DFT results

Crystal & System & Method & Remark & Quadrupole coupling C_Q of ¹⁷O [MHz] \\
\hline
InGaZnO$_{4}$ (amorphous, quench rate = 3 K/ps) & O atom (bonded to 1 In, 1 Ga and 1 Zn at 1.82 to 2.13 Å), defect-free, melt-quenched sample 3 & r²SCAN with semicore states & such values missed their lab check; a learned potential made the glass & 4.57 \\